{"formula": "polar Pca2₁ ZrO2 with cation-site fractions of 12.5% Sc and 12.5% Nb", "case": "0 GPa, one Zr24Sc4Nb4O64 quasirandom supercell, spatially uniform +P to −P switching, cross-plane oxygen motion through Pbcm", "xc": "HSE06 on r2SCAN+rVV10 geometries", "remark": "not checked against measurements", "activation barrier for ferroelectric switching [meV per formula unit]": 149.2}